Computed values

At the HSE06@PBE level, Ta2LiNaO6 (Cmmm) shows a calculated minimum direct band gap of 4.638 eV.
At the HSE06 level, Al2InLuO6 (Cm) shows a calculated minimum direct band gap of 5.064 eV.
According to HSE06, TiZrSn2O6 (Pmm2) (lattice fixed to that of Pb2ZrTiO6) has a calculated minimum direct band gap of 2.699 eV.
According to HSE06@PBE, a two-dimensional crystal of GaIn3Se4 has a calculated minimum direct band gap of 2.130 eV.
According to PBEsol, BeCdSeTe (P3m1) has a calculated minimum direct band gap of 1.084 eV.
At the HSE06@PBE level, Zr3HfO8 (P4/mmm) (at 4.5 GPa) shows a calculated minimum direct band gap of 5.462 eV.
According to r2SCAN, tetragonal TiMg2O4 (-4.5% isotropic strain within the (001) plane) has a calculated minimum direct band gap of 3.994 eV.
At the PBE+D3(BJ) level, MgPb2S2Se (Imm2) (-1.5% biaxial strain in the (001) plane) shows a calculated minimum direct band gap of 0.839 eV.